Simulation summary

Within r2SCAN+rVV10, Pbca HfO2(010) on Im-3m Mo(100) (remark: an idealized interface; this method failed its lab check) is found to have an inverse interface capacitance with frozen ions of -1.6 m²/F and an added equivalent oxide thickness with frozen ions of -0.5 Å.